First-principles data

- gaseous BH3(PMe3), name: trihydrido(trimethylphosphine)boron: ωB97M-V//ωB97X-D3(BJ) P 3p character of the orbital vacated on vertical ionization 31 %, B 2p character of the orbital vacated on vertical ionization 28 %, H 1s character of the orbital vacated on vertical ionization 22 %, C 2p character of the orbital vacated on vertical ionization 11 %, root-mean-square radius of the orbital emptied on vertical ionisation 1.8 Å
- gaseous P(NMe2), name: (dimethylamido)phosphorus: ωB97M-V//ωB97X-D3(BJ) P 3p character of the orbital vacated on vertical ionization 95 %, root-mean-square radius of the orbital emptied on vertical ionisation 1.6 Å
- gaseous AlH3(PMe3), name: trihydrido(trimethylphosphine)aluminium: ωB97M-V//ωB97X-D3(BJ) P 3p character of the orbital vacated on vertical ionization 41 %, H 1s character of the orbital vacated on vertical ionization 25 %, Al 3p character of the orbital vacated on vertical ionization 12 %, C 2p character of the orbital vacated on vertical ionization 10 %, P 3s character of the orbital vacated on vertical ionization 6 %, root-mean-square radius of the orbital emptied on vertical ionisation 2.1 Å